PBEsol run on FeB-type manganese monoboride in #62, (001) plane strained biaxially by +1.5% finished: mean density of states in a window of roughly ±0.2 eV centred on EF = 0.563 states/eV per atom, spin polarization near the Fermi level = 28.03 %, max. atomic spin moment ms = 1.863 μB, mean in-plane stress (negative in compression) = 8.360 GPa
PBEsol run on Bi₂Ag in #139 finished: E_f = 0.1 eV per atom
PBEsol run on CdPbSiTe₄ in #160 finished: mean density of states in a window of roughly ±0.2 eV centred on EF = 0.545 states/eV per atom
r2SCAN run on Ti₂Ta₄N₃ in #12 finished: mean density of states in a window of roughly ±0.2 eV centred on EF = 0.288 states/eV per atom